Q: What does PBEsol give for Fe substituting for Ti (site 1 of 2) in BaSrTi2O6 (space group P4mm) (1 in 8)?
A: The maximum local spin moment is 1.628 μB.